Crystal; System; Method; Remark; Result
Si(001)-2×1 with all other surface sites capped by H; band of the Si-H stretch of SiH bonded to B and two Si (one mode per cell) at the reacting site after the step BH3(g) → BH2* + H* (at the two atoms of one dimer (bare Si and bare Ge)), slab model with a cell area of 2.4 nm²; r²SCAN+rVV10; the product may have lower forms; "mean length of the stretching bonds 1.500 Å; Cartesian force constant between the bond's two atoms (along the bond) 15.3 eV/Å²"
hydroxylated (101) face of α-cristobalite SiO₂ with 4.9 OH nm⁻² present as single silanols; "band of the Si-O stretch of OH bonded to Si (mixed with the bend of OH bonded to Si; one mode per cell) at the reacting site after the step Hf-O-H* + SiH3(NiPr2) → Hf-O-SiH3* + HNiPr2 (earlier: HfCl4 binds at O-H and loses Cl as HCl, then H2O replaces the grafted group's Cl with OH, releasing HCl (three times)), slab model with a cell area of 1.6 nm²"; rev-vdW-DF2; the product may have lower forms; mean length of the stretching bonds 1.629 Å